DFT results

BaCaNi3Ge2 (space group Pmma) was studied in DFT (r2SCAN), where its modulus of rigidity (G) equals 35.2 GPa, its tensile modulus equals 89.4 GPa, its negative ratio of transverse to axial strain equals 0.27, its D<sub>calc</sub> equals 5.91 g/cm^3, its bulk modulus (K) equals 61.7 GPa and its universal anisotropy factor A<sub>U</sub> equals 1.5.